Computed values

r²SCAN run on AlC3Nb2W2(10-12) slab (P63/mmc, #194) finished: surface formation energy = 2.0 J/m^2
r²SCAN run on Al3Hf2(011) slab (Fdd2, #43) finished: surface formation energy = 2.1 J/m^2